DFT results

- P-4m2 Ga2AsP(001) [zincblende (100)] on I-42d ZnGeAs2(100), fit 3: r2SCAN+rVV10 with HSE06 band edges (remark: not checked against measurements) VBO (Ga₂AsP relative to ZnGeAs₂) -0.31 eV, CBO (Ga₂AsP relative to ZnGeAs₂) 0.43 eV
- Zr3IrAu2Zn3 [P-62m]: DFT (r2SCAN) magnitude of C_Q(Ir) 726 MHz, Ir NQR frequency ν_NQR (highest line) 363 MHz, EFG V_zz (Au) 31.6 ×10²¹ V/m², Au quadrupolar asymmetry parameter η_Q 0.00, magnitude of C_Q(Au) 418 MHz, Au NQR frequency ν_NQR (highest line) 209 MHz